DFT results

O vacancy with added N near the Al2O3/Al0.25Ga0.75N(0001) interface, 1.1 Å into amorphous Al2O3 from interface 2 (N face, (000-1), of Al0.25Ga0.75N) by HISS (remark: one site in one model; shallow levels aren't counted) -> equilibrium trap charge state with the Fermi level at Ev of Al0.25Ga0.75N 1 e, most stable defect charge when the Fermi energy is at the bottom of the Al0.25Ga0.75N conduction band -1 e
N dangling bond backed by two Si and one Ga, with the N replaced by Se, near the Si3N4/polar Al0.25Ga0.75N interfaces, 1.3 Å deep in a-Si3N4 beyond interface no. 1 (metal-polar Al0.25Ga0.75N(0001)) by r²SCAN (remark: one site in one model; shallow levels aren't counted; the defect moves or rebonds away from this site) -> equilibrium trap charge state with the Fermi level at Ev of Al0.25Ga0.75N 2 e, most stable defect charge when the Fermi energy is at the bottom of the Al0.25Ga0.75N conduction band 0.00 e
Al_Si defect near the interface of SiO2 with the polar faces of Al0.25Ga0.75N, 1.3 Å inside the a-SiO2 layer, measured from interface 2 with the N-face (000-1) of Al0.25Ga0.75N, site bonded to 1 N atoms and 3 O atoms by r²SCAN (remark: one site in one model; shallow levels aren't counted) -> equilibrium trap charge state with the Fermi level at Ev of Al0.25Ga0.75N 0.00 e, most stable defect charge when the Fermi energy is at the bottom of the Al0.25Ga0.75N conduction band -1 e